First-principles data

Sr2SiGeH12 (R-3m) by RPA@r2SCAN (remark: doubtful: the cell and its end members may not have kept one structure) → alloy formation enthalpy from the R-3m parent compounds SrGeH6 and SrSiH6 -1.067 meV per atom